First-principles data

MACE-MPA-0 (machine-learned potential) gives Ru2PtCuAl2 (Cmmm) a formation enthalpy of -0.5 eV atom⁻¹.
PET-OMAD-S (machine-learned potential) gives monoclinic Mg₂BeTe₂Se (Cm) a formation enthalpy of -0.7 eV atom⁻¹.